Simulation summary

Task: estimate the DD-PBE0 on HSE06 geometries result for vanadium (V, which isn't a vacancy) on Si's site next to a vacancy of C in 4H-SiC in P63mc (4H polytype, charge -2, spin 1/2, on the hexagonal site of C and the quasi-cubic site of Si, about Cs symmetry, nucleus: Si with 4 C at 1.84 to 1.92 Å, 3.26 Å from the atom with the most spin, mean of 2 alike) (remark: the isotropic part lacks core polarization).
Answer: isotropic ²⁹Si hyperfine coupling a -20.5 MHz and axial ²⁹Si hyperfine coupling b (A∥ = a + 2b) -0.81 MHz

Q: What does PBEsol on HSE06 geometries give for Be(i) in silicon (Si) (charge +1, spin 1/2, about D3d symmetry, nucleus: Si with 4 Si at 2.35 to 2.36 Å, 5.24 Å from the atom with the most spin, mean of 12 alike) (remark: the isotropic part lacks core polarization)?
A: The isotropic ²⁹Si hyperfine coupling a is -3.69 MHz and the axial ²⁹Si hyperfine coupling b (A∥ = a + 2b) is -0.55 MHz.